Calculated properties

Calculations on a Si dangling bond (backed by three C) near the interface of nitrided SiO2 on the polar faces of 4H-SiC (0.7 Å into the 4H-SiC from interface 1, the Si face, (0001), of 4H-SiC against nitrided SiO2, total charge 0, reaction: Si-H + HCl → Si-Cl + H2) with r2SCAN+rVV10 (remark: one path at one site in one model; the products have a lower arrangement; not checked against measurements) yield an energy of the final state relative to the neutral passivated site alone and HCl in the gas of 0.95 eV.